t-Fe3B (I-4): theory against experiment

### Density
| source | value | notes |
|---|---|---|
| r2SCAN | 7.5 g/cm³ | calculated |
| experiment | 7.3 g/cm³ | tetragonal, theoretical density |